crystal	system	theory	remark	core-level C 1s binding energy (from the vacuum level of the adsorbate-free surface, calibrated to one measured line) [eV]
hydroxylated monoclinic ZrO2(-111), with 4.5 bridging OH per nm²	C atom (bonded to 3 H and N; the higher in binding energy of 2 such) of intact adsorbed 1,3-dimethylimidazol-2-ylidene, coverage 0.75 per nm²	PBEsol ΔSCF on r²SCAN+rVV10 geometries	its lab check passed, but had no case like this; a bond of the surface opens	291.35
amorphous SiO2 with 4.1 F per nm²	C atom (bonded to 3 H and C; one of 4 alike) of intact adsorbed Hf(NEtMe)4, coverage 0.69 per nm²	r²SCAN ΔSCF on r²SCAN+rVV10 geometries	its lab check passed, but had no case like this; one small patch, and a learned potential made the glass; the surface is metastable, as it has a lower form	290.56
hydroxylated α-Al2O3(0001), with 5.1 terminal OH and 5.1 bridging OH per nm²	C atom (bonded to H and 2 C) of intact adsorbed acetylacetone (enol), coverage 0.73 per nm²	HSE06 ΔSCF on r²SCAN+rVV10 geometries	a bond of the surface opens	290.98
a-HfO₂ with F coverage of 6.7 nm⁻²	C atom (bonded to 3 H and Ga, and to Hf of the surface) of intact adsorbed GaMe3, θ = 0.84 nm⁻²	PBEsol ΔSCF on r²SCAN+rVV10 geometries	its lab check passed, but had no case like this; one small patch, and a learned potential made the glass; the surface is metastable, as it has a lower form	289.40